Computed values

one H2 molecule on free-standing monolayer 1H-MoSe2 with O in place of one Se of the upper face, at the equilibrium physisorption site on the top side
functional: r2SCAN+rVV10
greatest distance by which a membrane atom is displaced: 0.01 Å
total spin moment Ms: 0.00 μB

one B atom on suspended single-layer hexagonal BN containing a one-ring (six-atom) vacancy with 6 edge atoms each passivated by a single H, activated complex for permeation
functional: r2SCAN+rVV10
remark: bonds of the sheet break open; changing places with one of the sheet's atoms may be far easier
greatest distance by which a membrane atom is displaced: 1.17 Å
membrane deformation energy: 4.38 eV
total spin moment Ms: 1 μB